DFT results

| Compound | Space group | Method | Remark | Result |
|---|---|---|---|---|
| AuAsO4 | #82 | hybrid DFT (HSE06) | - | calculated smallest direct gap 3.911 eV; hole mass (harmonic mean over directions) 3.389 m_e |
| NaInGeO4 | #82 | SevenNet-l3i5 (machine-learned potential) | - | lowest optical phonon at the zone centre (negative if imaginary) 134.1 cm⁻¹ |
| TiTaCoAl5 | P4/mmm | PET-OMat-S (machine-learned potential) | not the ground state | energy of formation -0.23 eV per atom |
| TiPtGa | #194 | BEEF-vdW | without LO-TO splitting | top optical phonon 277 cm⁻¹ |